Simulation summary

We ran HSE06 ΔSCF on r2SCAN geometries on the Ge_Mg defect in MgO (magnesium oxide) (charge +2, atom: Mg with 6 O at 2.05 to 2.33 Å, 4.3 Å from the defect) (remark: such values missed their lab check, which had only other elements; the frozen core may make Mg's shifts 10 to 20% too large) and found that its core-level Mg 2p binding-energy shift (relative to the perfect crystal) is 0.83 eV.